[DFT-PBEsol] Ba₄PtAg₂ (No. 2): density of states N(E) averaged over approximately EF ± 0.4 eV = 0.617 states/eV per atom
[DFT (r2SCAN)] Hf₃Te₂ (No. 139), Ir substitutional on Hf (10-fold site), 1/15 substitution: density of states N(E) averaged over approximately EF ± 0.4 eV = 0.482 states/eV per atom
[DFT (LDA)] L12-ordered Au₃Cu, Ta substitutional on Au, 1/24 substitution: density of states N(E) averaged over approximately EF ± 0.4 eV = 0.391 states/eV per atom
[hybrid DFT (HSE06)] WPd₃ (No. 69): density of states N(E) averaged over approximately EF ± 0.4 eV = 0.439 states/eV per atom
[HISS] Hf2RhAu3 (P4mm), Mn substituting for Hf (next to 6 Au and 4 Rh), 1 in 8: density of states N(E) averaged over approximately EF ± 0.4 eV = 0.220 states/eV per atom, electron spin polarization in an energy window around EF = 35.61 %, total magnetic moment per cell = 6.296 μB, largest single-site spin moment (m_max) = 4.567 μB
[vdW-DF3-opt1] TaWS₃Se (No. 8), Sb substitutional on Ta, 25% Sb-doped: density of states N(E) averaged over approximately EF ± 0.4 eV = 0.305 states/eV per atom
[DFT (LDA)] Hf2PdNi3Al2 (P-4m2), neutral Pd-on-Ni antisite (site 1 of 3), 32-atom cell: density of states N(E) averaged over approximately EF ± 0.4 eV = 0.628 states/eV per atom
[OFR2] MgTiPt₆ (No. 123): density of states N(E) averaged over approximately EF ± 0.4 eV = 0.588 states/eV per atom